Computed values

- low quartz (silicon(IV) oxide), Li interstitial defect complexed with S incorporated on the O sublattice, net magnetization 1 μB (q = 0), 0 μB (q = -1): HISS (remark: one charge is never the lowest (negative U); such values missed their lab check) lattice relaxation energy in charge state 0, starting from the relaxed structure of charge state -1 2.47 eV, S (q = 0, from the q = -1 geometry) 94, effective harmonic phonon energy of the q = 0 potential energy curve in the 0/-1 configuration coordinate diagram 23 meV, lattice relaxation energy in charge state -1, starting from the relaxed structure of charge state 0 1.96 eV, S (q = -1, from the q = 0 geometry) 67, effective harmonic phonon energy of the q = -1 potential energy curve in the 0/-1 configuration coordinate diagram 25 meV